First-principles data

With PBEsol at r2SCAN's lattice, we obtain for a nitrogen-on-boron antisite defect in BN (F-43m, no. 216) (charge 0, C3v symmetry, atom: the defect's N, with 3 N as neighbours) an ωE (stiffest axis, all other atoms clamped) of 984 cm^-1.
Calculations on a Si atom (bonded to 4 O at 1.60 to 1.64 Å; 2.8 Å from the defect's centre; 3.6 Å into the amorphous SiO2 from the interface) at an O vacancy (charge 0; 2.9 Å into the amorphous SiO2 from the interface) in a stack of simulation model 2 of a non-crystalline SiO2 layer over non-crystalline InGaZnO4 with r2SCAN ΔSCF on HSE06 geometries (remark: atoms' shifts narrowly missed their lab check; one small model of the interface; includes a wider rearrangement of the stack; atoms move off their sites; the carrier is trapped on other atoms nearby; the frozen core made Si's shifts 12% too large in test molecules) yield a ΔEB(Si 2p) referenced to the average line position inside the a-SiO2 layer without the defect of 0.26 eV.
With rev-vdW-DF2, we obtain for the band of the wag of NH2 bonded to N (mixed with the antisymmetric Mo-Cl stretch of Cl bonded to Mo; skeletal bend at Mo bonded to three Cl, N and O; one mode per cell) at the reacting site after the step O-MoCl4* + N2H4 → O-MoCl3(NHNH2)* + HCl (earlier: MoCl5 binds at O-H and loses Cl as HCl) on low-cristobalite SiO2(101) (single-silanol coverage: 4.9 nm⁻²) (lateral cell size 1.6 nm²) (remark: such values missed their lab check in r2SCAN+rVV10; the product may have lower forms) a harmonic frequency ω of 475 cm^-1.
Calculations on a titanium interstitial in diamond-cubic Ge (Fd-3m, no. 227) (at the measured lattice, charge +2, spin 1, about C3v symmetry, nucleus: Ge with 4 Ge at 2.44 to 2.45 Å, 5.02 Å from the atom with the most spin, mean of 3 alike) with PBEsol on HSE06 geometries (remark: the isotropic part lacks core polarization) yield a ⁷³Ge isotropic HF parameter a of -8.50 MHz and an anisotropic ⁷³Ge hyperfine coupling constant b (A∥ = a + 2b) of -0.08 MHz.
Calculations on a Cl atom (bonded to C, and to Cu of the surface; one of 2 alike) of intact adsorbed CCl4 on adsorbate-free Cu (111) facet (θ = 1.14 nm⁻²) with r2SCAN on r2SCAN+rVV10 geometries (remark: at best metastable, as a reacted form is lower) yield a Q_Bader of Cl (ground state) of -0.16 e, a Cl Bader charge (core-hole state, incl. hole charge) of 0.13 e and a ΔN_Bader of the adsorbate (core-hole state minus ground state, overestimates charge transfer) of 0.87.
With r2SCAN ΔSCF on r2SCAN+rVV10 geometries, we obtain for a surface Hf atom (bonded to 5 O, and to O of the adsorbate; 0.8 Å below the adsorbate-free surface's top heavy atom; one of 2 alike) beside intact adsorbed O3 on bare monoclinic HfO2(001) (coverage 0.95 per nm²) (remark: its lab check passed, but had no case like this; the surface is metastable, as it has a lower form; its calibration, in a metal, may not carry over; at best metastable, as a reacted form is lower; a bond of the surface opens; less sure for a transition metal in a compound) an EB(Hf 4f7/2) (adsorbate-free surface E_vac = 0, calibrated to one experimental line) of 22.12 eV.
With r2SCAN, we obtain for the recoil ejection of H from the surface of Si(110)–H (one H per top Si atom) modified by 3.2 nm⁻² of added H (PKA: outermost H with 1 H–Si bond to the surface, direction: outward normal, cell: 1.25 nm², temperature: 0 K) (remark: this method missed its lab check on differences between elements' cohesive energies) an unrelaxed removal energy of neutral H (all atoms fixed) of 3.82 eV.
With rev-vdW-DF2//r2SCAN+rVV10, we obtain for the reaction F* + SiMe3* → SiMe3F (ligand's removal by a reducing agent's fragment; following SiMe3F → SiMe3* + F*; the grafted Si is bonded to three W of the surface) on W(110) surface, no adsorbates or surface termination groups (1.13 nm² slab cell) (remark: not checked against measurements; a higher saddle may lie on the way; other bonds change too) an overall activation energy, largest rise from any state to a later one, with desorption included of 1.05 eV.
With DD-PBE0 on r2SCAN geometries, we obtain for interstitial Mn in amorphous Al2O3 (charge state q = +2, electron chemical potential at midgap, average over the cells' most stable sites) (remark: not checked against measurements; a learned potential made the glass; the glass settled further in some cells) a solution energy relative to a free manganese atom of -4.04 eV.
With r2SCAN with a full core hole, we obtain for an O atom (neighbours Ga at 1.89 Å (which has 4 O), In at 2.19 Å (5 O), In at 2.20 Å (5 O), In at 2.51 Å (6 O)) in In-Ga-Zn oxide (amorphous, 10:1:1 metal atomic ratio) (sample 5, generated by quenching, no defect introduced, smeared by 1 eV, energy axis anchored to the peak position measured for ZnO) (remark: not checked against measurements; a learned potential made the glass) an O K-edge absorption cross section at the 1st of 4 peaks of 0.90 Mb, an oxygen K-edge photoabsorption cross section at peak 2 of 4 of 1.03 Mb, an O K-edge NEXAFS cross section at the 3rd of 4 maxima of 0.86 Mb and an absolute height of the 4th of 4 oxygen K-edge XAS peaks of 0.35 Mb.
With RPBE//rev-vdW-DF2, we obtain for the dissociation of adsorbed SiH2Cl2 into adsorbed SiH2Cl and Cl on CH2CHCH2-precovered Co/Si-terminated CoSi(100) (3.4 CH2CHCH2/nm²) (simulation cell of 1.17 nm² in the surface plane) (remark: the layer rearranges into a higher form than its reference, and a lower one may exist; an adsorbed state may be short-lived; it may split as it lands; the saddle has no imaginary mode on a rigid slab; the reactant is unbound in this method, so this means little) an Ea from the adsorbed reactant of 0.34 eV.
With r2SCAN on r2SCAN+rVV10 geometries, we obtain for a surface Si atom (bonded to 3 N, and to Cl of the adsorbate; 0.4 Å below the adsorbate-free surface's top heavy atom) beside intact adsorbed SiHCl3 on bare β-Si3N4(0001) (coverage 0.67 per nm²) (remark: the surface is metastable, as it has a lower form; at best metastable, as a reacted form is lower) a Q_Bader of Si (ground state) of 3.01 e and a Si Bader charge (core-hole state, incl. hole charge) of 2.79 e.
Calculations on gaseous PbCl2 (name: lead dichloride) with G0W0@ωB97X-D3(BJ)//ωB97X-D3(BJ) yield an electron binding energy of occupied level 1, numbered downward from the highest with degenerate levels taken together of 10.5 eV.
With rev-vdW-DF2, we obtain for the band of the rock of CH3 bonded to N (the 2nd highest in wavenumber of 3 such; one mode per cell) at the reacting site before the step SiMe3* → SiMe2* + Me* (earlier: SiMe3(NMe2) dissociates at its bond to NMe2) on bare (111)-oriented Ir (lateral cell size 1.0 nm²) (remark: such values missed their lab check in r2SCAN+rVV10) a harmonic frequency ω of 1092 cm^-1.
With r2SCAN, we obtain for a sodium interstitial in ordered AlSb0.125As0.875 (F-43m, no. 216) (chemically ordered alloy) a d_min(Na–Al), q = +1 of 2.67 Å.
With HSE06 on r2SCAN geometries, we obtain for an O atom (bonded to 1 In and 3 Zn; 2.98 Å from the defect) at an O vacancy holding two H (charge +2; as one H on metal and a hydroxyl; the missing O was bonded to 1 Ga and 2 Zn; nearest metals Ga at 1.9 Å, Zn at 2.0 Å, Zn at 2.5 Å, Ga at 3.3 Å and Zn at 3.4 Å) in In-Ga-Zn oxide (amorphous, 1:1:2 metal atomic ratio) (remark: such values missed their lab check; a learned potential made the glass; the sign means little, as η is near 1) a ¹⁷O quadrupole coupling C_Q (eQV_zz/h) of -2.13 MHz.